Computed values

Formula; Symmetry; Case; Method; Remark; Average nearest-neighbor distance [Å]; z_max − z_min of the slab's atomic positions [Å]; Shortest interatomic distance d_min [Å]
(100)-oriented Mg2YIn3 surface; Cmmm; 4.5 Å thin film; DFT-r2SCAN; -; 3.089; 2.295; 3.006
(10-10)-oriented Zr8NO2 surface; P-3m1; 5.8 Å thin film; DFT-r2SCAN; -; 2.115; 4.081; 2.094
(010)-oriented Ag3AuS2 surface; Ibam; 6.3 Å thin film; DFT-HSE06; -; 2.471; 4.510; 2.389
(100)-oriented MnFe3 surface; I4/mmm; 3.4 Å thin film; DFT-PBEsol; -; 2.395; 2.392; 2.333
(010)-oriented Hf2TiMoN2 surface; Amm2; 11.2 Å thin film; DFT-r2SCAN; -; 2.120; 10.23; 2.049
(001)-oriented NaRuBi2O6 surface; P21/c; 4.0 Å thin film; DFT-HSE06; not the ground state; 2.031; 3.394; 1.899
(11-20)-oriented rhombohedral BaCeO3 surface; -; 12.5 Å thin film; DFT-r2SCAN; -; 2.286; 11.20; 2.040
(100)-oriented NiAl2 surface; Immm; 6.2 Å thin film; DFT-PBEsol; -; 2.502; 4.708; 2.408
CuAl11; C2/m; (100) surface, 14.5 Å film; DFT-r2SCAN; -; 2.699; 13.23; 2.566
(0001)-oriented Ba3Sr3Ca surface; P63/m; 6.9 Å thin film; DFT-r2SCAN; -; 4.102; 3.543; 3.991
(0001)-oriented Cs2ThI6 surface; P-3m1; 6.8 Å thin film; DFT-HSE06; -; 3.270; 3.557; 3.065
(001)-oriented orthorhombic perovskite ScCrO3 surface; -; 10.0 Å thin film; DFT-HSE06; not the ground state; 1.960; 9.043; 1.873
(010)-oriented Na4GaI5 surface; C2/m; 9.1 Å thin film; DFT-HSE06; -; 3.096; 7.168; 3.065
(100)-oriented Co2Ni3Al2 surface; C2/m; 3.7 Å thin film; DFT-PBEsol; -; 2.345; 2.890; 2.240
(110)-oriented Cs2Ni3Te4 surface; Fmmm; 8.5 Å thin film; DFT-r2SCAN; -; 2.742; 7.412; 2.310
MnGa2O4; C2/m; (010) surface, 4.5 Å film; DFT-HSE06; not the ground state; 1.847; 3.231; 1.755